crystal & symmetry & case & functional & DOS near E$_{F}$ (about ±0.4 eV) [states/eV per atom] \\
\hline
VSiC$_{2}$ & P3m1 & neutral vanadium self-interstitial, 48-atom simulation cell & HSE06 & 0.258 \\